Computed values

Mg3HfFe8 [R3m] was studied in r2SCAN with spin–orbit coupling, where its orbital moment of Hf for c-axis magnetisation equals -0.053 μ_B and its m_orb(Hf) for M ∥ a equals -0.057 μ_B.